First-principles data

| Crystal | Space group | System | Method | Remark | Surface formation energy [J m-2] |
|---|---|---|---|---|---|
| CdBiSb | P3m1 | (11-20) surface, 12.8 Å film | HSE06 | doubtful: it includes the strain energy of another functional's geometry | 0.3 |
| orthorhombic CaZrO3 | Pnma | (001) surface, 11.1 Å film | PBEsol | - | 1.2 |
| TaB2 | I41/amd | (110) surface, 11.2 Å film | HISS | doubtful: it includes the strain energy of another functional's geometry | 1.9 |
| (1 1 0) SnCuRhMg surface | #216 | thickness t = 6.7 Å | r²SCAN | - | 1.0 |